r²SCAN gives TaC (tantalum carbide) (space group P6₃/mmc) (remark: doubtful) an average v_F of 6.251 10⁵ m/s.
LDA gives hcp zinc (space group P6₃/mmc) an average v_F of 14.88 10⁵ m/s.
PBEsol gives AgNi (space group R3̄m) an average v_F of 3.141 10⁵ m/s, a Hill-averaged shear modulus G_H of 60.53 GPa, an E_Hill of 161.4 GPa, an elastic stiffness c11 of 266.9 GPa, an elastic stiffness c12 of 123.2 GPa and an elastic stiffness c13 of 101.7 GPa.
PBEsol predicts that ZrTiSi2 (space group P2/m) (on the lattice of ZrTiGe2) (remark: doubtful) has an average v_F of 3.058 10⁵ m/s.
LDA gives ZrSe₂ (zirconium diselenide) (space group Fm3̄m) an average v_F of 3.523 10⁵ m/s.
vdW-DF-C09 predicts that L21 TiRh₂Mn (remark: doubtful) has an average v_F of 3.619 10⁵ m/s.
PBE predicts that HfN (hafnium nitride) (space group P6₃/mmc) (uniaxial strain ε = +1.6% along [0001]) (remark: doubtful) has an average v_F of 6.402 10⁵ m/s.
PBEsol predicts that hcp cobalt (space group P6₃/mmc) (under biaxial strain of +1.6% in the (0001) plane, other dimensions fixed) (remark: doubtful) has an average v_F of 3.434 10⁵ m/s and a ΔE vs. the undeformed cell of 9.640 meV per atom.
LDA gives ScNi (space group Pm3̄m) (under biaxial strain of -1.5% in the (001) plane) an average v_F of 6.237 10⁵ m/s and an average in-plane stress (σ_xx + σ_yy)/2 (tensile > 0) of -3.146 GPa.
PBE gives ZrN (zirconium nitride) (space group P6₃/mmc) (under biaxial strain of -1.5% in the (0001) plane) (remark: doubtful) an average v_F of 4.689 10⁵ m/s.
r²SCAN gives Ag₃Pt (space group Pm3̄m) an average v_F of 9.303 10⁵ m/s.
PBE gives L12 Al₃Lu an average v_F of 7.047 10⁵ m/s, a Hill-averaged shear modulus G_H of 63.38 GPa, an E_Hill of 150.3 GPa, an elastic stiffness c11 of 161.5 GPa, an elastic stiffness c12 of 38.83 GPa and an elastic stiffness c44 of 64.78 GPa.